DFT results

According to transition-state theory on optB88-vdW//r2SCAN+rVV10, HfCl4 adsorbed on a full inhibitor layer of butanethiol (bound by BuSH → C4H9S* + ½ H2; 6.1 per nm²), less one molecule per cell, on bare Cu(111) (1.48 nm² cell, gas at 10 Pa) (remark: not checked against measurements; with estimated vibrations) has a log10 θ_mol,eq (fractional, non-reactive) at 250 °C of -6.8. At the transition-state theory on HSE06-D3(BJ)//r2SCAN+rVV10 level, HfI4 adsorbed on a full inhibitor layer of trimethoxy(propyl)silane (bound by Si(nPr)(OMe)3 + H* → SiC5H13O2* + CH4O; 2.5 per nm²) on amorphous HfO2 with 6.7×10¹⁴ OH/cm² (1.19 nm² cell, gas at 10 Pa) (remark: not checked against measurements; one patch of a glass that a learned potential made; with estimated vibrations) shows a log10 θ_mol,eq (fractional, non-reactive) at 250 °C of -7.4. At the transition-state theory on ωB97M-V//r2SCAN+rVV10 level, butylphosphonic acid adsorbed on Si(100)-(2×1), with one H on each dimer atom (1.18 nm² cell, gas at 10 Pa) (remark: not checked against measurements) shows a log10 θ_mol,eq (fractional, non-reactive) at 250 °C of -7.5. At the transition-state theory on HSE06-D3(BJ)//r2SCAN+rVV10 level, Mo(CO)6 adsorbed on a full inhibitor layer of ethanol (bound by EtOH + OH* → C2H5O* + H2O; 5.4 per nm²), less one molecule per cell, on amorphous Al2O3 with 7.2×10¹⁴ OH/cm² (1.11 nm² cell, gas at 10 Pa) (remark: not checked against measurements; one patch of a glass that a learned potential made; the slab has a lower form; with estimated vibrations) shows a log10 θ_mol,eq (fractional, non-reactive) at 250 °C of -6.4. At the transition-state theory on r2SCAN+rVV10 level, HfCl4 adsorbed on a full inhibitor layer of 3-hexyne (bound by hexyne → C6H9* + ½ H2; 2.8 per nm²), less one molecule per cell, on TiN (100), bare (1.78 nm² cell, gas at 10 Pa) (remark: not checked against measurements; its electronic state is in doubt; with estimated vibrations) shows a log10 θ_mol,eq (fractional, non-reactive) at 250 °C of 0.0. According to transition-state theory on optB88-vdW//r2SCAN+rVV10, tricarbonyl(trimethylenemethane)ruthenium adsorbed on clean Pt(111) (1.07 nm² cell, gas at 10 Pa) (remark: not checked against measurements; its electronic state is in doubt; the adsorbed molecule has a nearly broken bond) has a log10 θ_mol,eq (fractional, non-reactive) at 250 °C of 0.0. At the transition-state theory on optB88-vdW//r2SCAN+rVV10 level, tetrakis(dimethylamido)hafnium adsorbed on a full inhibitor layer of butylphosphonic acid (bound by BuPO3H2 + OH* → PC4H10O3* + H2O; 3.4 per nm²), less one molecule per cell, on amorphous SiO2 with 4.1×10¹⁴ OH/cm² (1.45 nm² cell, gas at 10 Pa) (remark: not checked against measurements; one patch of a glass that a learned potential made; the slab has a lower form; with estimated vibrations) shows a log10 θ_mol,eq (fractional, non-reactive) at 250 °C of -2.3. At the transition-state theory on optB88-vdW//r2SCAN+rVV10 level, tetrakis(dimethylamido)hafnium adsorbed on a full inhibitor layer of (dimethylamino)trimethylsilane (bound by SiMe3(NMe2) + H* → SiC3H9* + C2H7N; 2.7 per nm²), less one molecule per cell, on amorphous MoO3 with 4.1 OH/nm² (model of the native oxide on Mo) (1.46 nm² cell, gas at 10 Pa) (remark: not checked against measurements; its electronic state is in doubt; one patch of a glass that a learned potential made; with estimated vibrations) shows a log10 θ_mol,eq (fractional, non-reactive) at 250 °C of -0.6.